DFT results

## rhombohedral Al4 Ga3 P7 (R3)
HSE results
calculated widest gap in the density of states around E<sub>F</sub>: 2.291 eV
calculated energy separation between the highest filled and lowest empty states: 2.291 eV

## BiTeO4 (Cc), neutral O vacancy (site 3 of 8), 24-atom cell
r²SCAN results
calculated widest gap in the density of states around E<sub>F</sub>: 2.489 eV
calculated energy separation between the highest filled and lowest empty states: 2.489 eV

## BaP2O4H4 (Ccce)
GGA-PBEsol results
calculated widest gap in the density of states around E<sub>F</sub>: 5.061 eV
calculated energy separation between the highest filled and lowest empty states: 5.061 eV

## MgIn2HfO6 (R3), neutral In-on-Hf antisite, 40-atom cell
HISS results
calculated widest gap in the density of states around E<sub>F</sub>: 4.493 eV
calculated energy separation between the highest filled and lowest empty states: 0.000 eV
total spin magnetic moment of the cell: 1 μ_B
maximum atom-resolved spin moment: 0.211 μ_B

## S3 Sn2 Te1, Sb<sub>S</sub> center (site 2 of 3) in a sheet, 1 of 18 replaced
TM results
calculated widest gap in the density of states around E<sub>F</sub>: 0.201 eV
calculated energy separation between the highest filled and lowest empty states: 0.000 eV

## orthorhombic I3 K2 Rb1 (Immm)
revM11 results
calculated widest gap in the density of states around E<sub>F</sub>: 8.900 eV
calculated energy separation between the highest filled and lowest empty states: 8.900 eV

## KAg3CdC6N6 (P312), neutral Cd interstitial, 34-atom cell
GGA-PBEsol results
remark: doubtful: it relaxed to a cell whose proportions differ from the given one's by over 8%
calculated widest gap in the density of states around E<sub>F</sub>: 0.840 eV
calculated energy separation between the highest filled and lowest empty states: 0.488 eV

## monoclinic Li1 P1 (P2<sub>1</sub>/c), Te<sub>P</sub> center (4-fold site), 1 of 32 replaced
DD-PBE0 results
calculated widest gap in the density of states around E<sub>F</sub>: 0.701 eV
calculated energy separation between the highest filled and lowest empty states: 0.701 eV
total spin magnetic moment of the cell: 1 μ_B
maximum atom-resolved spin moment: 0.225 μ_B